Compound & Symmetry & Method & Result \\
\hline
VB (vanadium boride) & I41/amd, No. 141 & r2SCAN & worst-axis ρ_0λ 14.1 ×10⁻¹⁶ Ω m² \\
ScZrNi & Pnma & r2SCAN & worst-axis ρ_0λ 29.7 ×10⁻¹⁶ Ω m² \\
NbIrIn & P-62m & r2SCAN & worst-axis ρ_0λ 42.4 ×10⁻¹⁶ Ω m² \\
ScZn17Al & R3m & r2SCAN & worst-axis ρ_0λ 19.7 ×10⁻¹⁶ Ω m² \\
intermetallic YPtGa6 & P4/mmm, No. 123 & r2SCAN & worst-axis ρ_0λ 25.3 ×10⁻¹⁶ Ω m² \\
intermetallic Mg2Cu2In & P4/mbm, No. 127 & r2SCAN & worst-axis ρ_0λ 15.4 ×10⁻¹⁶ Ω m² \\
intermetallic Mg4Pd3Pt & R-3m, No. 166 & r2SCAN & worst-axis ρ_0λ 10.5 ×10⁻¹⁶ Ω m² \\
Ni2Ge (nickel germanide) & P-1, No. 2 & r2SCAN & worst-axis ρ_0λ 21.5 ×10⁻¹⁶ Ω m² \\
YSi2 (yttrium silicide) & P6/mmm, No. 191 & r2SCAN & worst-axis ρ_0λ 12.7 ×10⁻¹⁶ Ω m² \\
Bi2ScO6 (bismuth scandium oxide) & P321, No. 150 & r2SCAN & worst-axis ρ_0λ 64.7 ×10⁻¹⁶ Ω m² \\
TaCo5 & Cmmm & r2SCAN & worst-axis ρ_0λ 26.1 ×10⁻¹⁶ Ω m²; degree of spin polarization of the current 3 % \\
Sn4SbTe7 & P-3m1 & r2SCAN+rVV10 & worst-axis ρ_0λ 46.8 ×10⁻¹⁶ Ω m² \\